{"compound": "Sr2LaSi4", "space_group": "Immm", "method": "r2SCAN", "magnetic moment per atom [μB/atom]": 0.00}
{"compound": "Nd3AuO", "space_group": "Cmcm", "method": "r2SCAN", "cell volume per atom [Å^3/atom]": 23.7}